We ran MACE-MPA-0 (machine-learned potential) on Ag₂KSbSe₄ in No. 121 ((100) plane strained biaxially by +0.5%) (remark: without LO-TO splitting) and found that its highest-frequency Γ mode without LO–TO splitting is 211 cm⁻¹.